Calculated properties

An O atom (of a hydroxyl; neighbours Ga at 1.83 Å (which has 4 O), Zn at 1.92 Å (4 O); H at 0.981 Å; 0.98 Å from the defect) at interstitial H (charge +1; as a hydroxyl; nearest metals Ga at 2.4 Å, Zn at 2.6 Å, Ga at 2.7 Å, Ga at 2.9 Å and Zn at 3.0 Å) in a-InGaZnO (In:Ga:Zn = 1:3:2) (1 eV line broadening, absolute energy scale set by the measured peak of ZnO) was studied in LAK with a full core hole on r2SCAN geometries (remark: not checked against measurements; a learned potential made the glass), where its O K-edge XAS peak cross-section (1st of 2 peaks) equals 1.52 Mb and its O K-edge XAS peak cross-section (peak 2 of 2) equals 0.43 Mb. Within scalar-relativistic PBE0, the isolated neutral Ta–Pb diatomic system (energies in the center-of-mass system, collision at zero impact parameter, lowest state found) (remark: not checked against measurements; lacks spin-orbit coupling, which matters here) is found to have a classical turning point at 1 eV of 2.126 Å, a classical turning point at 3 eV of 2.020 Å, a classical turning point at 10 eV of 1.822 Å, a classical turning point at 30 eV of 1.579 Å and a classical turning point at 100 eV of 1.288 Å. A Ga atom (bonded to 4 O at 1.82 to 1.99 Å) in amorphous indium-gallium oxide (1:2 In:Ga) (melt-quench model no. 4, without defects) was studied in r²SCAN (remark: such values missed their lab check; a learned potential made the glass), where its C_Q(⁷¹Ga) equals -28.1 MHz and its EFG asymmetry parameter η equals 0.53. Within rev-vdW-DF2, atomic O adlayer on Al-terminated Ni2Al3(10-11) (supercell area of 1.21 nm²) (remark: not checked against measurements; the surface itself rearranges; lies above a mixture of thinner and denser layers in rev-vdW-DF2; may be far too high, as forms that rebuild the surface were set aside) is found to have an E_form per adsorbate (mean, 14.1 nm⁻², O2(g) reference) of -4.36 eV. a single Zn adatom at a close-packed step of Au(100) was studied in RPBE, where its step-foot site energy referenced to the terrace equals -0.041 eV. Within rev-vdW-DF2, the band of the up-and-down vibration of H bonded to three Mo (mixed with the in-plane vibration of H bonded to three Mo; one mode per cell) at the reacting site before the step Et* + H* → C2H6 (earlier: C2H6 dissociates at a bond to H) on Mo(110) (clean) (1.1 nm² surface cell) (remark: not checked against measurements) is found to have an integrated IR absorption intensity per cell, polarised along the surface normal of 0.2 km/mol. Within rev-vdW-DF2 on r2SCAN+rVV10 geometries, one CO molecule on free-standing monolayer 1H-MoS2 with a vacancy of one Mo and all its six S neighbours (remark: r2SCAN+rVV10 missed its lab check on the few such cases measured; the empty opening is metastable; one such state, which may not be the lowest) is found to have an energy relative to the free gas when chemisorbed of -2.68 eV. Within B3LYP-D4/C-PCM, the third transition state in the aqueous cleavage of the Si-H bond of SiH2(CH3)-H (a cluster model of hydrogen-rich SiC or SiCO) by OH⁻ (3 further explicit waters, etchant at 1 mol/L, associative path; at this point: H transfer) is found to have a Si(central)–H(leaving) bond length of 3.363 Å and a modulus of the imaginary frequency ωi of 1108 cm⁻¹. In_P in zinc-blende InP (charge -1, spin 1/2, about Cs symmetry, nucleus: P with 4 In at 2.56 to 2.57 Å, 4.26 Å from the atom with the most spin, mean of 2 alike) was studied in HSE06 (remark: the isotropic part lacks core polarization), where its ³¹P principal hyperfine coupling constant (smallest in magnitude) equals 62.0 MHz, its middle principal phosphorus-31 HFC value by magnitude equals 64.1 MHz and its ³¹P principal hyperfine coupling constant (largest in magnitude) equals 123 MHz. Within HSE06 on r2SCAN+rVV10 geometries, a bilayer van der Waals heterostructure of MgCl2 on ZrS2 with parallel AbC BcA stacking (stacking order: bottom → top, anions: uppercase, in-plane lattices: strained to match) (remark: not checked against measurements) is found to have a VB edge position at Γ relative to E_vac on the upper side of -7.025 eV, a proportion of the valence-band-edge state localised in layer 1 from the bottom of 100 %, a proportion of the valence-band-edge state localised in layer 2 from the bottom of 0.00 %, a CBM energy at the M point referenced to the top-surface vacuum level of -5.087 eV, a projected weight of the lowest-energy conduction band state on layer 1 from the bottom of 100 % and a projected weight of the lowest-energy conduction band state on layer 2 from the bottom of 0.00 %. GaAs (F-43m) at a substitutional Cl doping level of 6.9×10²⁰ cm⁻³ (As-site dopant fraction x = 3.12%) (periodic doping, neutral dopants in a C2v configuration, cell held at the pristine r2SCAN size and shape, no spin-orbit interaction) was studied in TASK on r2SCAN geometries (remark: not checked against measurements; one dopant per cell can't show mixed charge states), where its number of free carriers per dopant atom in the host bands equals 0.00. Within HSE06, Ir_As in monoclinic As2Te3 (at the 4i position with 6 Te nearest neighbours at 2.87 Å on average) is found to have a nearest-neighbor Ir-Te distance (charge state 0) of 2.61 Å and an Ir displacement from the ideal lattice site, charge state 0 of 0.14 Å.